Simulation summary

Crystal, Space group, Case, Theory, Remark, Result
V4GaC2, Cmcm, "In substituting for Ga, 1 in 6", r2SCAN, -, substitution energy 1.60 eV
ZnScMg2(110) surface, #99, 8.9 Å slab, LDA, doubtful: it includes the strain energy of another functional's geometry, surface energy 1.06 J/m²
GaZr2N, #160, -, PBEsol, -, bulk modulus 154 GPa
In5P2AsSb2, Imm2, "(100) surface, 8.7 Å film", r2SCAN, -, ionization potential 5.10 eV
PtTi3, #223, -, MS1, -, density of states within about 0.4 eV of the Fermi level 1.190 states/eV per atom
Cu3ZnTe4, P-43m, "neutral O interstitial, 32-atom cell, from the pure elements", PBEsol, doubtful, defect formation energy -0.50 eV
In4AlGa5As8Bi2, C2, -, optB88-vdW, doubtful: it includes the strain energy of another functional's geometry, energy of mixing from In2Al3As4Bi and In2Ga3As4Bi in the I-4m2 structure 4.011 meV/atom
Zn2MnN3(100) surface, #36, 14.1 Å slab, r2SCAN, not the ground state, net moment 0.33 μB per atom
Ti2Au, I4/mmm, "neutral Ti vacancy, 27-atom cell", rMS-RPBEl, -, density of states within about 0.4 eV of the Fermi level 0.830 states/eV per atom
Bi3Se3O, #176, -, HSE06, -, computed band gap 0.00 eV
NbAuAl, I4mm, -, PET-MAD-S 1.6 (machine-learned potential), -, shear modulus (Hill average) 52.62 GPa; Young's modulus (Hill average) 141.0 GPa; elastic constant C11 238.9 GPa; elastic constant C12 95.56 GPa; elastic constant C13 122.4 GPa; elastic constant C33 169.0 GPa
AlSeO4F, P-1, -, HISS, -, computed widest gap near the Fermi level 7.031 eV; computed gap between filled and empty levels 7.031 eV
Au8Sb(110) surface, #139, 12.6 Å slab, r²SCAN+SOC, -, density of states within about 0.2 eV of the Fermi level 0.384 states/eV per atom
MgMn2F6, R-3, "(0001) surface, 20.3 Å film", TM, doubtful: the cell's symmetry or starting geometry may have kept it from a lower structure, ionization potential 6.35 eV
HgCd4S4Te, #8, -, LDA, doubtful: it includes the strain energy of another functional's geometry, energy of formation -0.52 eV per atom
Ni2InBi3, P42/mcm, -, LDA, -, density of states within about 0.4 eV of the Fermi level 0.576 states/eV per atom
Sn5Se4, #14, "neutral v_Se center (site 1 of 2), supercell of 36 atoms, under tin-rich conditions", r2SCAN, doubtful: it includes the strain energy of another functional's geometry, defect formation energy 0.81 eV
HgCd3Mg2S6, #8, "Bi_S center (next to 3 Cd and 1 Mg), 1 out of 18", r2SCAN, -, net spin moment of the cell 1 μB; largest spin moment on one atom 0.301 μB
ZrB12 (zirconium dodecaboride), #225, -, PBEsol, -, density of states within about 0.4 eV of the Fermi level 0.100 states/eV per atom
Zr12HfMg3, #123, "neutral v_Zr center (site 2 of 5), cell size N_atoms = 32", HSE06, -, density of states within about 0.4 eV of the Fermi level 0.867 states/eV per atom
Nb3AlC, Cmcm, -, PBEsol+DMFT, -, largest lasting moment of a d shell in the paramagnet 0.088 μB; largest instantaneous moment of a d shell 1.713 μB; mass enhancement of the quasiparticles 1.093
Al9CoMoNb, #149, "neutral Nb_Al center (site 1 of 4), relative to the pure elements, supercell of 36 atoms", vdW-DF-C09, doubtful: it includes the strain energy of another functional's geometry, defect formation energy 0.12 eV
NiAu5, C2/m, "(100) surface, 8.7 Å film", r2SCAN, -, surface energy 0.98 J/m²
Li3SbNi2O6(010) surface, #12, 8.9 Å slab, PBEsol, -, electron affinity 4.44 eV
PbZrO3 (lead zirconium oxide), #14, "(100) facet, 13.9 Å slab", r²SCAN+rVV10, -, ionization potential 5.51 eV
Ba4O3, #166, "K_Ba center (3-fold site), 1 out of 16", r²SCAN+SOC, -, density of states within about 0.4 eV of the Fermi level 0.335 states/eV per atom
NiPdPtFe, #160, -, PET-OMat-S (machine-learned potential), -, energy of formation -0.05 eV per atom
Ba2HgAsBi, #36, -, PBEsol, without LO-TO splitting, top optical phonon 151 cm⁻¹
Mn3Nb2Ta(110) surface, #123, 8.6 Å slab, r2SCAN, -, net moment 0.49 μB per atom
thortveitite-type scandium pyrosilicate, -, "Pd_Sc center, 25% Pd doping", HSE06, -, lattice constant a 6.528 Å; lattice constant b 8.468 Å; lattice constant c 4.693 Å; mean distance from the doped site to its 6 nearest neighbours 2.126 Å; change in volume per atom -0.239 %
Sn2CuS4, #141, "Ag_Cu center, 1 out of 4", PET-MAD-S 1.6 (machine-learned potential), -, substitution energy 0.40 eV
Ag3Cu7, P4mm, -, r²SCAN+SOC, -, density of states within about 0.2 eV of the Fermi level 0.290 states/eV per atom